Computed values

formula & symmetry & system & functional & computed smallest direct gap [eV] \\
\hline
NaHSe & P2$_{1}$/m & - & LDA (VWN) & 2.189 \\
GeSnO3 & R-3c & - & HSE & 3.550 \\
AlGa$_{2}$P$_{2}$Sb & Cm & ε$_{biax}$ = +1% in the (100) plane & GGA-PBEsol & 0.842 \\
Ba$_{2}$SrAs$_{2}$ (barium strontium arsenide) & P$\bar{3}$m1 & - & HSE & 1.200 \\